Simulation summary

An O atom (in CH3O3S, which has no bond to the surface; bonded to S; accepting an H bond from N; one of 3 alike) of reacted MeSO3H (split into CH3O3S (with no bond to the surface) and H (on N)) on (111)-oriented TiN with one NH on every N site of the next growth layer (coverage 1.08 × 10¹⁴ cm⁻²) was studied in r²SCAN+rVV10 (remark: an idealized termination; other products may be lower), where its bond distance R(O–S) equals 1.47 Å, its acceptor···H separation in the H bond accepted from N–H equals 1.95 Å and its z − z(top heavy atom of the adsorbate-free surface) equals 2.7 Å.

the elementary step SiI₂CH₃* → CH₃* + SiI₂* over Mo/Si-terminated MoSi₂(110) (tetragonal phase) was studied in r²SCAN+rVV10//rev-vdW-DF2 (remark: the same calculation in rev-vdW-DF2 missed its lab check), where its transition-state energy relative to the adsorbed reactant equals 2.12 eV.

a single Cu adatom at an A step (with a square microfacet) of Zr(0001) was studied in r²SCAN+rVV10 (remark: this method missed its lab check on metal adatoms; the slab's magnetism may be an artefact), where its Ead at the lower side of the step edge (isolated-atom reference, negative = stable) equals -4.371 eV.

Within LC-ωPBE-D3(BJ)/SMD//B3LYP-D4, the aqueous cleavage of the Zr-N bond of ZrF3-NHZr(OH)3 (a cluster model of the oxidised surface of a nitride of Zr) by H2O2 (keeping its O-O bond) (3 further explicit waters, etchant at 1 mol/L, a path on which the metal first binds the new group) (remark: this method missed its lab check; includes the metal's uptake of water; the metal may hold too few waters; forms with a further bridge, which can be much lower, were left out) is found to have a free-energy difference at 25 °C (first intermediate, with the bond intact and a non-water entering group attached to the metal, minus separated reactants) of -164.3 kJ/mol, a Gibbs free energy of the second intermediate (bond intact, new non-water ligand on the metal) relative to the separated reactants at 25 °C of -189.7 kJ/mol and a Gibbs free energy change from the isolated reactants to the third transition state (coupled Zr-N cleavage and H transfer) at 25 °C of -121.1 kJ/mol.

Within r²SCAN, the point defect Mg_{Si} in Pd₂Si [P6̄2m] (most stable of the symmetry-inequivalent sites) (remark: not checked against measurements) is found to have a dissolution energy of Mg with elemental bulk Mg and Si as reference states of 0.19 eV.

An O atom (of a hydroxyl; neighbours Ga at 1.88 Å (which has 4 O), Zn at 2.00 Å (3 O); H at 0.983 Å; 0.98 Å from the defect) at two interstitial H from a split H2 (charge 0; as one H on metal and a hydroxyl; the metals nearest to either H are Zn at 1.7 Å, Zn at 1.7 Å, Zn at 2.3 Å, Ga at 2.4 Å and Ga at 2.6 Å) in reduced-density amorphous InGaZnO₄ (ρ = 5.53 g cm⁻³) was studied in r²SCAN (remark: such values missed their lab check; a learned potential made the glass; the sign means little, as η is near 1), where its C_Q(¹⁷O) equals -4.40 MHz and its asymmetry ηQ of the quadrupole coupling tensor equals 0.93.

The reaction Cu* + NMe3(g) → Cu(NMe3)* at a top Cu atom (originally bonded to 3 Cl) on CuCl(110) (1.60 nm² cell) was studied in ωB97M-V//r²SCAN+rVV10 (remark: not checked against measurements; the whole slab distorted, so it may not be the real surface), where its reaction energy of the ligand uptake step equals -0.92 eV.

Within HSE06 ΔSCF on r²SCAN+rVV10 geometries, a surface Al atom (bonded to 5 O, and to N of the adsorbate; 1.6 Å below the adsorbate-free surface's top heavy atom) beside intact adsorbed aniline on hydroxylated α-Al2O3(1-102), with 4.1 terminal OH and 4.1 bridging OH per nm² (coverage 0.82 per nm²) is found to have an Al 2p3/2 BE shift from the substrate signal of 0.05 eV.

Within HSE, oxygen interstitial defect in amorphous In-Ga-Zn oxide of metal composition In:Ga:Zn = 2:3:1 (site hosting a peroxide anion at net defect charge 0, cation–O distances 1.97 Å (Ga), 2.33 and 2.57 Å (both In) for one atom, 2.28 and 2.43 Å (both In) for the other) (remark: a learned potential made the glass; not checked against measurements, and a related check on crystals missed; one site in one model) is found to have an E(2−/0) - E_VBM of 1.64 eV.

The point defect Kᵢ in stibnite S₃Sb₂ [Pnma] was studied in HSE (remark: the carriers may be the host's own; a lower state may be missing; a further charge may be stable; this method missed its lab check), where its sole stable charge state equals 1 e.

Within ωB97M-V/SMD//B3LYP-D4, Sn–O bond cleavage by H₃PO₄ in the tin silicate cluster model SnF₃-OSi(OH)₃ in aqueous solution (1 M etchant, 3 more waters treated explicitly, bond from the metal to the incoming group forms first) (remark: this method missed its lab check; the metal has fewer neighbors than in many solids, so may react far more easily than its film; the metal may hold too few waters; ωB97M-V's barriers on metals are below measured ones; forms with a further bridge, which can be much lower, were left out) is found to have a gas-phase electronic contribution to the activation free energy at 25 °C of 33.9 kJ/mol, a continuum solvation component of the Gibbs free energy barrier at 25 °C of 18.8 kJ/mol, a ΔZPE‡ at 25 °C of 2.2 kJ/mol, a thermal enthalpy contribution to the Gibbs free energy of activation at 25 °C of -1.8 kJ/mol and an entropic contribution (−TΔS‡) to the Gibbs free energy of activation at 25 °C of 5.1 kJ/mol.

Within G0W0@ωB97X-D3(BJ)//ωB97X-D3(BJ), gaseous BH2(CO) (name: carbonyldihydridoboron) (remark: not checked against measurements) is found to have an ionisation energy of occupied level 1, counted from the highest, degenerate levels grouped of 9.0 eV, an ionisation energy of occupied level 2, counted from the highest, degenerate levels grouped of 13.3 eV, an ionisation energy of occupied level 3, counted from the highest, degenerate levels grouped of 14.8 eV, an ionisation energy of occupied level 4, counted from the highest, degenerate levels grouped of 15.8 eV, an ionisation energy of occupied level 5, counted from the highest, degenerate levels grouped of 16.5 eV and an ionisation energy of occupied level 6, counted from the highest, degenerate levels grouped of 16.8 eV.

Within r²SCAN, Mg at the Σ9 (114)[1-10] symmetric tilt grain boundary in bcc W (substituting for W 2.9 Å from the boundary plane, one solute atom per 0.85 nm²) (remark: this method missed its lab check) is found to have an E_seg vs. substitutional solute in bulk W (E_seg < 0: segregation favored) of 0.01 eV.

O₃ on (211)-oriented rhodium with a preadsorbed MeCp density of 1.7 × 10¹⁴ cm⁻² (slab area 1.78 × 10⁻¹⁴ cm² per cell) was studied in rev-vdW-DF2 (remark: an adsorbed state may be short-lived; it may split as it lands; the layer has a lower arrangement that the search missed), where its adsorbate net charge from Bader charge analysis equals -0.83 e, its change in work function due to adsorption equals 0.26 eV and its wavenumber of the stiffest harmonic adsorbate mode equals 753 cm^-1.

The band of the Mo-O stretch of O bonded to Al and Mo (one mode per cell) at the reacting site after the step MoO2Cl2 → MoOCl2* + O* on Al(111) (clean) (computational cell 1.1 nm² in area) was studied in GGA-PBEsol (remark: such values missed their lab check in r2SCAN+rVV10; the product may have lower forms), where its vibrational frequency in the harmonic approximation equals 701 cm^-1.

An O atom (bonded to 1 In and 2 Zn; 3.12 Å from the defect) at an O vacancy holding one H (charge +1; as H on metal; the missing O was bonded to 1 In and 3 Zn; nearest metals In at 2.0 Å, Zn at 2.1 Å, Zn at 2.3 Å, Zn at 3.1 Å and Zn at 3.2 Å) in amorphous indium zinc oxide with an atomic In:Zn ratio of 1:5 was studied in LAK on r²SCAN geometries (remark: such values missed their lab check; a learned potential made the glass), where its C_Q(¹⁷O) equals 3.76 MHz.

Within HSE06//r²SCAN+rVV10, the removal of one surface atom as H2O(g) on initially bare monoclinic WO₃ (001) surface at a HBr coverage of 5.5 nm⁻² (periodic surface cell, 1.08 nm² in area) (remark: not checked against measurements; an upper bound) is found to have an energy cost of removal at the easiest site found, with any ligands abstracted from the surface of 0.93 eV.

Within r²SCAN, an O atom (bonded to 2 In and 1 Ga; 2.94 Å from the defect) at an O vacancy (charge +2; the missing O was bonded to 3 In; nearest metals In at 2.1 Å, In at 2.3 Å, In at 2.4 Å, In at 3.0 Å and In at 3.2 Å) in amorphous In-Ga-Zn oxide (In:Ga:Zn = 5:1:6) (remark: such values missed their lab check; a learned potential made the glass) is found to have a C_Q(¹⁷O) of 4.93 MHz and an asymmetry ηQ of the quadrupole coupling tensor of 0.36.

H₃PO₄-assisted hydrolysis of the Si–O bond in the SiO₂ cluster model Si(OSiH₃)(OH)F-OSiH₃ in aqueous solution (3 extra explicit H2O, [etchant] = 1 M, associative pathway) was studied in ωB97M-V/C-PCM//B3LYP-D4 (remark: this method missed its lab check), where its ΔG(separated reactants → H-transfer TS3) at 25 °C equals 59.1 kJ/mol.

The reaction O-Mo(NtBu)2(NMe2)* + H2O → O-Mo(NtBu)(NHtBu)(NMe2)(OH)* (addition across a double bond; following O-H* + Mo(NtBu)2(NMe2)2 → O-Mo(NtBu)2(NMe2)* + HNMe2; the grafted Mo is bonded to one O of the surface) on α-cristobalite SiO2(101) with 4.9 single silanols per nm² (1.63 nm² cell) was studied in r²SCAN+rVV10 (remark: not checked against measurements), where its Ea (relative to the adsorbed state) equals 0.49 eV, its TS energy vs. separated reactants equals -0.27 eV and its Ea,rev equals 0.34 eV.

The Ti_{Hf}–Mg_{Hf} pair in monoclinic HfO₂ [P2₁/c] (charge -1, spin 1/2, about C1 symmetry, nucleus: Hf with 7 O at 2.03 to 2.23 Å, 2.17 Å from the atom with the most spin) was studied in r²SCAN on HSE06 geometries (remark: this charge is never the stable one), where its spin density integrated over the atom's Voronoi cell equals -0.012 electrons.

Within r²SCAN+rVV10 on rescaled rev-vdW-DF2 geometries, I in place of one Si atom 4.6 Å below the Si/Ti-terminated C54-TiSi2(131) surface (axes a < b < c) (remark: the same calculation in rev-vdW-DF2 missed its lab check on pure metals) is found to have an I_Si defect formation energy with chemical potentials fixed by gas-phase HI minus ½ H₂ for I and the elemental solid for Si of 2.35 eV.

Within PBEsol on r²SCAN geometries, vacancy-assisted Pd migration in MoP [P6̄m2] (occupying the Mo lattice site, associated with a missing Mo atom) (remark: not checked against measurements; a structure wasn't relaxed in its final electronic state) is found to have a solute–vacancy binding energy (positive = attractive) of 0.19 eV.

One impact of a neutral 25 eV Ar atom on β-Si3N4(0001) with 6.0 Si-H and 6.0 NH per nm² (incident along the normal, on a line that passes 0.10 Å from H 0.6 Å above the top and 0.53 Å from N 0.2 Å below the top, slab at 0 K) was studied in PBEsol molecular dynamics (remark: not checked against measurements; one trajectory, not a mean), where its kinetic energy of the scattered Ar equals 4.86 eV and its E_f/Ei of the scattered Ar equals 19.5 %.